According to LDA (VWN), SrCu4P3 [No. 123] has a D(E) averaged from about 0.2 eV below to about 0.2 eV above EF of 0.285 states/eV per atom.